DFT results

* rhombohedral Li7 O6 Tc1 [R3, rhombohedral]: r2SCAN meta-GGA saturation magnetisation μ_0M_s 0.19 T, spin polarization at the Fermi level 100 %
* CsEuVS4 [P21/m]: r²SCAN+rVV10 saturation magnetisation μ_0M_s 0.42 T